monoclinic Pt₃S₄Te₂ (010) surface (C2/m), 11.3 Å thick film; mBEEF (remark: doubtful: it includes the strain energy of another functional's geometry); surface energy: 0.71 J/m²
tetragonal YHfSb (100) surface (P4/nmm), 8.5 Å thick film; TM; surface energy: 1.65 J/m²
tetragonal Cs₂GeCl₅Br (100) surface (I4mm), 11.0 Å thick film; DFT-PBEsol; surface energy: 0.11 J/m²
hexagonal SrZnOTe (112̄0) surface (P6₃mc), 8.3 Å thick film; DFT (r2SCAN); surface energy: 0.49 J/m²
Ti2Ni3Si4 (Cmce), (110) surface, 9.4 Å film; BEEF-vdW (remark: doubtful: it includes the strain energy of another functional's geometry); surface energy: 1.85 J/m²
rhombohedral Ag₄Cu (0001) surface (R3̄m), 11.4 Å thick film; DFT (LDA) (remark: doubtful: it includes the strain energy of another functional's geometry); surface energy: 1.27 J/m²
monoclinic MgCdTe₂ (010) surface (C2/m), 6.3 Å thick film; DFT (LDA); surface energy: 0.73 J/m²
hexagonal Pd₃In (0001) surface (P6₃/mmc), 15.9 Å thick film; MACE-MPA-0 (machine-learned potential); surface energy: 1.17 J/m²